Calculated properties

O vacancy near the SiO2 interface on the polar faces of 4H-SiC (model 3), 4H-SiC(000-1)/a-SiO2, C face, interface 2, 2.3 Å into a-SiO2, site coordinated by 2 Si; HSE06 (remark: one site in one model); integrated spin density in charge state 0: 0.00 μB; shortest Si···Si separation across the vacancy, charge state 0: 2.43 Å